With LDA, we obtain for the Al2AsSb(11-20) surface (space group R3m, No. 160) (10.4 Å thick) an ionization potential (IP) of 5.18 eV.
Calculations on the Li4AgCuSb2(11-20) surface (space group R3m, No. 160) (9.2 Å thick) with vdW-DF-C09 yield an ionization potential (IP) of 3.46 eV.
With HSE06@PBE, we obtain for a (010) slab of CdHgZnTe3 (~9 Å slab cut parallel to {100} of the tetragonal parent structure, with S occupying the outermost Te sites) an ionization potential (IP) of 5.90 eV.
With HSE03, we obtain for a sheet of GeTe an ionization potential (IP) of 4.35 eV.